Simulation summary

Ga3AlN4(11-20) surface in P3m1, thickness t = 4.8 Å by PBEsol (remark: doubtful: it includes the strain energy of another functional's geometry) => γ_surf 2.04 J m⁻²
barium monosilicide(001) surface in Cmcm, thickness t = 10.2 Å by PBE (remark: doubtful: it includes the strain energy of another functional's geometry) => γ_surf 0.51 J m⁻²
RhPt(11-20) surface in R-3m, thickness t = 9.5 Å by PBEsol => γ_surf 2.52 J m⁻²
layered LiCoO2 in R-3m, (11-20) surface, 8.4 Å film by PBE (remark: doubtful: it includes the strain energy of another functional's geometry) => γ_surf 2.12 J m⁻²
BaPtSi3 in I4mm, (100) surface, 8.8 Å film by PBEsol => γ_surf 0.99 J m⁻²
AuScO2(10-10) surface in P63/mmc, thickness t = 5.6 Å by WC (remark: doubtful: it includes the strain energy of another functional's geometry) => γ_surf 0.90 J m⁻²
TaNi3 in Pmmn, (100) surface, 4.2 Å film by SevenNet-l3i5 (machine-learned potential) => γ_surf 1.53 J m⁻²
ZrPtGe2(100) surface in Pmn21, thickness t = 8.2 Å by MACE-MPA-0 (machine-learned potential) => γ_surf 1.24 J m⁻²
aluminum orthotantalate(110) surface in C2/m, thickness t = 10.9 Å by LDA (remark: doubtful: it includes the strain energy of another functional's geometry) => γ_surf 1.17 J m⁻²
Ca2SeTe(11-20) surface in R3m, thickness t = 9.5 Å by rev-vdW-DF2 (remark: doubtful: it includes the strain energy of another functional's geometry) => γ_surf 0.46 J m⁻²
NaAuTe in P63/mmc, (11-20) surface, 7.1 Å film by PBE => γ_surf 0.20 J m⁻²
In4S5Se in C2, (100) surface, 14.6 Å film by PBE => γ_surf 0.33 J m⁻²
CuInPI(11-20) surface in R3m, thickness t = 14.5 Å by PBEsol (remark: doubtful: it includes the strain energy of another functional's geometry) => γ_surf 0.50 J m⁻²
ZrSiS in P4/nmm, (100) surface, 5.3 Å film by r2SCAN => γ_surf 1.88 J m⁻²
Mo2Ni3P in P63/mmc, (10-10) surface, 12.2 Å film by LDA (remark: doubtful: it includes the strain energy of another functional's geometry) => γ_surf 3.16 J m⁻²
CaAg(001) surface in Cmcm, thickness t = 4.7 Å by r2SCAN+rVV10 (remark: doubtful: it includes the strain energy of another functional's geometry) => γ_surf 0.82 J m⁻²
W3Mo in Cmmm, (010) surface, 4.5 Å film by r2SCAN => γ_surf 3.24 J m⁻²
Sc5AlN6(100) surface in C2/m, thickness t = 20.1 Å by PBE => γ_surf 1.06 J m⁻²
TiTa(010) surface in Cmmm, thickness t = 13.7 Å by EAM (force field) => γ_surf 1.65 J m⁻²
NiAs-type titanium monosulphide(10-10) surface, thickness t = 8.3 Å by PBEsol => γ_surf 1.35 J m⁻²
rock salt barium monoselenide(110) surface, thickness t = 9.3 Å by SCAN (remark: doubtful: it includes the strain energy of another functional's geometry) => γ_surf 0.67 J m⁻²
rock salt muriate of potash(001) surface in Fm-3m, thickness t = 15.6 Å by PBEsol => γ_surf 0.13 J m⁻² [lab value: surface energy = 0.11 J/m² ((001) face, extrapolated to 0 K, cleavage or contact angle)]
AlBN2(11-20) surface in P3m1, thickness t = 8.6 Å by r2SCAN (remark: doubtful: it includes the strain energy of another functional's geometry) => γ_surf 1.10 J m⁻²
Fe2Co2PtNi in Amm2, (010) surface, 3.6 Å film by PBEsol => γ_surf 2.69 J m⁻²
zinc blende cadmium monosulfide(110) surface in F-43m, thickness t = 12.6 Å by LDA => γ_surf 0.60 J m⁻²
FeCu(110) surface in P4/mmm, thickness t = 7.0 Å by MACE-MPA-0 (machine-learned potential) => γ_surf 1.72 J m⁻²
Ni2Cu3(001) surface in Immm, thickness t = 6.3 Å by PET-OMat-S (machine-learned potential) => γ_surf 2.42 J m⁻²
gallium sesquitelluride(010) surface in Cc, thickness t = 6.4 Å by PBEsol+D3 (remark: doubtful: it includes the strain energy of another functional's geometry) => γ_surf 0.44 J m⁻²
SrZn2Sb2(11-20) surface in P-3m1, thickness t = 9.0 Å by PBEsol => γ_surf 0.50 J m⁻²
α-quartz germanium(IV) oxide(0001) surface, thickness t = 7.6 Å by revTPSS (remark: doubtful: it includes the strain energy of another functional's geometry) => γ_surf 0.83 J m⁻²
HfSn in P213, (001) surface, 5.6 Å film by PBE (remark: doubtful: it includes the strain energy of another functional's geometry) => γ_surf 1.07 J m⁻²
WMoSi4(100) surface in C2/m, thickness t = 15.6 Å by PBE (remark: doubtful: it includes the strain energy of another functional's geometry) => γ_surf 2.50 J m⁻²